[r2SCAN] VNi5 (C2/m), +1% uniaxial strain along [001]: longest center-to-vertex distance in the Ni coordination polyhedron = 2.514 angstrom